First-principles data

In4AlGaAs6 (Cm) was studied in DFT-PBEsol, where its mean atomic volume equals 26.2 Å^3/atom.
WMoTe4 (Pmn2_1) was studied in r2SCAN+D3(BJ), where its mean atomic volume equals 26.0 Å^3/atom.